Calculated properties

Formula; Method; Remark; Result
the reaction Ta(NH)Cl2* → Ta(NH)Cl* + Cl* on N-terminated ε-TaN(10-11); RPBE//rev-vdW-DF2; the barrier may be far too high, as the path may not begin at the reactant's lowest pose; ETS − EIS, with the adsorbed reactant as initial state 0.71 eV
the reaction SiHCl3* → SiHCl2* + Cl* on Si-terminated CoSi2(111); rev-vdW-DF2; this method missed its lab check; "ETS − EIS, with the adsorbed reactant as initial state 1.02 eV; TS energy vs. gas-phase reactant 0.63 eV"
H–P bond scission of PH* to H* + P* over the Si termination of NiSi₂(111); RPBE//rev-vdW-DF2; -; ETS − EIS, with the adsorbed reactant as initial state 0.15 eV
the reaction CH3CH(CH2)CH3* → CH3C(CH2)CH3* + H* on Al-terminated θ-CuAl2(001); RPBE//rev-vdW-DF2; -; ETS − EIS, with the adsorbed reactant as initial state 1.03 eV